Computed values

- GaS/In2Se3-up vdW heterojunction: r²SCAN+rVV10 with HSE06 band edges (remark: this method failed a lab check: barrier for holes) hole barrier from In2Se3-up into GaS -0.00457 eV
- Hf3In on an a-HfO2 substrate: r²SCAN (remark: a learned potential made the glass; this method failed a lab check: effective work function on HfO₂) effective work function 3.58 eV